## La_Ru in an amorphous Al2O3 stack between Ru(0001) electrodes, electrode termination layer at interface 1, bonded to 1 O and 9 Ru atoms, sheet density 10.5×10¹³/cm²
DFT (PBEsol) results
remark: one site in one model
Bader charge of the La atom: 1.35 e

## LaF3 (0001), top La atom (originally bonded to 9 F) carrying 1 CF3COO (the surface has 1 F fewer), 1.33 nm² surface cell
r2SCAN+rVV10 results
Bader charge of the La atom: 2.39 e
summed ligand Bader charge: -0.81 e
Δz of the La atom (positive outward): 0.07 Å
minimum La-surface bond length: 2.39 Å
number of surface atoms still bonded to the La atom: 9